Simulation summary

When wurtzite-derived Mg₂SbN₃ (space group Cmc2₁, No. 36) ([001] axis strained by -2.4%, remaining dimensions unchanged) is calculated with r2SCAN, the ΔE vs. the undeformed cell is 5.014 meV atom⁻¹ and the longitudinal stress in uniaxial tension (+) or compression (−) is -4.679 GPa.
When ordered In₀.₈Ga₀.₂P₀.₆Sb₀.₄ (space group R3m, No. 160) (external pressure of 8 GPa) is calculated with r2SCAN, the volumetric change is -10.53 %.
We ran TPSS on MnP-type ZrTe (space group Pnma) and found that its calculated band gap Eg is 0.00 eV.
When BaSnS₃ (space group C2/m, No. 12) is calculated with rev-vdW-DF2, the me* is 0.78 mₑ.